First-principles data

InBaO₃ [Pm3̄m] | r²SCAN | maximum local moment m_max 0.33 μB | magnetic polarization J 0.15 T | absolute value of the spin polarization at EF 100 % | energy change from FM to the most stable non-FM ordering 20 meV per magnetic atom
SnAu₂Sr₂ [Immm] | r²SCAN | B0 53 GPa
InCuLi₂ [F4̄3m] | r²SCAN | magnetic moment per atom 0.00 μB/atom
SnSrGeO₅ [C2/c] | r²SCANh | calculated energy band gap 4.24 eV
Sc₂TeS₂ [Immm] | BSE on r²SCAN | S K-edge XLD 0.13 Mb | energy of the first S K-edge peak below the conduction band minimum (BSE) -1.3 eV
LaCN₂F [Cmcm] | r²SCAN+rVV10 | calculated lowest direct bandgap 3.10 eV
MgHg4Te5 [I-4m2] | Boltzmann equation in the hybrid HSE06 | HSE06 BTE fraction of phonon thermal conductivity arising from intermode tunneling at 300 K 7.57 % | mean relative phonon linewidth at 300 K (BTE, HSE06) 4.71 %
Pd₂Si (dipalladium silicide) [I4/mmm], (213) facet | r²SCAN | vacuum work function 4.73 eV [experiment: Pd2Si (P-62m): work function 5.1 eV]
chalcopyrite copper aluminum selenide, temperature: 300, carriers: holes, doping: 19 | r²SCAN | μh (AMSET, 300 K, second-best axis) 44 cm2/V·s | relative contribution of polar optical phonons to hole scattering in the pure crystal at 300 K 98 % | intrinsic hole–polar-phonon scattering rate at 300 K 30.0 per ps | AMSET-calculated mobility at 300 K for a hole concentration of 10¹⁹ cm⁻³ 34 cm2/V·s | p-type conductivity at p = 10¹⁹ cm⁻³ and 300 K (AMSET) 54 S/cm | (S²σ)_max for hole doping along the highest-PF axis (AMSET, T = 300 K) 17.1 μW/(cm K²)
CdMgSi₂P₄ [I4̄], temperature: 300, mass of: Cd, mass: 200.6 | Boltzmann equation in r²SCAN, with Cd's mass set to 200.6 | off-diagonal share of the phonon thermal conductivity at 300 K from r2SCAN Boltzmann transport with one atomic species assigned a different mass 0.86 % | r2SCAN BTE 4ph share of heat-carrying phonon scattering at T = 300 K with mass substitution on one element 7.7 % | κ-weighted median phonon MFP at 300 K with mass substitution on one element (Boltzmann transport, r2SCAN meta-GGA) 376.1 nm | κL along a at 300 K (BTE, r2SCAN, one element's mass modified) 12.22 W/m·K | phonon thermal conductivity along the b axis at T = 300 K from r²SCAN Boltzmann transport calculations with the mass of one atomic species modified 12.22 W/m·K | κL along c at 300 K (r2SCAN BTE, mass of one atomic species changed) 10.92 W/m·K
Al₂GeTe [I4̄2d] | HSE06+D3 | calculated lowest direct bandgap 1.56 eV | calculated electronic band gap Eg with SOC included 1.40 eV | mass density 4.10 g/cc | formation energy ΔEcp relative to the most competing phases 25 meV/atom
In₂CuAgTe₂Se₂ [C2], temperature: 300 | Boltzmann equation in the hybrid HSE06 | mean phonon thermal conductivity at 300 K from Boltzmann transport with the HSE06 hybrid functional 2.48 W/m·K | lowest directional lattice thermal conductivity at 300 K from the Boltzmann transport equation with HSE06 2.36 W/m·K | ratio of maximum to minimum directional lattice thermal conductivity at 300 K from the Boltzmann transport equation with HSE06 1.16 | mean relative phonon linewidth at 300 K (BTE, HSE06) 4.31 % | HSE06 BTE fraction of phonon thermal conductivity arising from intermode tunneling at 300 K 3.79 %
Nb₇Cu₃O₁₉ [P6₃/m] | the Bethe-Salpeter equation (on r²SCAN's bands) | S1 exciton binding energy (BSE) 0.160 eV | energy of the first non-dark singlet exciton relative to the lowest singlet 0.000 meV
Mg4MnB10 [P6/mmm] | r²SCAN | shear modulus G 128 GPa | E 304 GPa
PbRb₂O₂ [P1̄] | r²SCAN+rVV10 | ΔEf -1.41 eV atom⁻¹
monoclinic strontium monoaluminate, (010) facet | r²SCAN | E_surf 1.48 J m-2